| compound | case | method | remark | result |
|---|---|---|---|---|
| 4H-silicon carbide | P-Mg pair (P_C–Mg_Si), on the quasi-cubic site of C and the quasi-cubic site of Si, net spin 2 μB at charge +1 and 1 μB at charge 0 | HSE06 + one-dimensional multiphonon theory | the spin is unsure; from an extrapolated curve; such values missed their lab check badly, and real capture can be far faster | hole capture cross section by direct multiphonon emission at 300 K for the defect in charge state 0 1.7e-14 cm²; hole capture cross section by direct multiphonon emission at 150 K for the defect in charge state 0 2.4e-14 cm²; hole capture cross section by direct multiphonon emission at 450 K for the defect in charge state 0 1.4e-14 cm²; nonradiative hole capture coefficient at 300 K, direct multiphonon emission, for a centre initially in charge state 0 1.6e-07 cm³/s; apparent activation energy E_σ for hole capture at charge 0, from the cross-section near 300 K -0.01 eV |
| baddeleyite-type hafnia | O-H pair (O_i–H_i), net spin moment: 1 μB for charge 0, 0 μB for charge -1 | HISS + one-dimensional multiphonon theory with HSE06 coupling | one charge is never the lowest (negative U); the host also self-traps holes; from an extrapolated curve; near or past the s-wave limit, so it only shows fast capture; such values missed their lab check badly, and real capture can be far faster | hole capture cross section by direct multiphonon emission at 300 K for the defect in charge state -1 1.4e-14 cm² |
| corundum (aluminum oxide) | interstitial Pt (Pt_i), total magnetic moment 0 μB for q = 0 and 1 μB for q = -1, metastable configuration at q = 0 | r2SCAN + one-dimensional multiphonon theory with HSE06 coupling | one charge is never the lowest (negative U); one vibration describes it poorly; from an extrapolated curve; near or past the s-wave limit, so it only shows fast capture; such values missed their lab check badly, and real capture can be far faster | direct NMP electron capture cross section, 300 K, charge state 0 5.1e-14 cm² |